Calculated properties

When substitutional As on the Si sublattice at the Σ5 (310)/[001] STGB in fluorite NiSi2 (solute on the Si site 1.2 Å away from the interface plane, boundary area of 0.92 nm² per solute atom) is calculated with r2SCAN meta-GGA (remark: not checked against measurements), the impurity segregation energy with respect to a substitutional lattice site in bulk NiSi2 (negative if bound) is -0.40 eV.